First-principles data

At the DFT (r2SCAN) level, vacancy-ordered double perovskite Rb2SeBr6 in Fm-3m, cubic (under an applied pressure of 8 GPa) shows an atomic volume of 26.0 Å³ per atom.